Task: estimate the PBEsol result for PbNbNO$_2$ (space group No. 108).
Answer: bulk modulus K 121 GPa

Task: estimate the PBEsol result for Ba$_2$MgCd$_3$Sb$_4$ (space group No. 21).
Answer: bulk modulus K 40 GPa